At the r2SCAN+rVV10 level, bare Ni(111) following hydrogen adsorption, 14.4 × 10¹⁴ cm⁻² H added (0.62 nm² cell) (remark: from a provisional projection) shows an average back-bond ICOHP to Ni before surface modification (bonds that stay intact, surface Ni that receives 2 added H) of -1.09 eV and a mean ICOHP per intact Ni–Ni back bond in the modified surface, surface Ni carrying 2 added H of -0.94 eV.

At the r2SCAN+rVV10 level, NiAl(110) + 17.3 S/nm² (adsorbed on the bare surface) (0.92 nm² cell) (remark: a rebuilt layer, which a real surface needn't reach; from a provisional projection; r2SCAN+rVV10's magnetism here may be an artefact) shows a mean pre-modification ICOHP of the unbroken back bonds to Ni for a lifted surface Al atom that binds 4 added S of -1.63 eV and a mean post-modification ICOHP of the unbroken back bonds to nickel for a lifted surface aluminum atom bonded to 4 of the added sulfur atoms of -0.95 eV.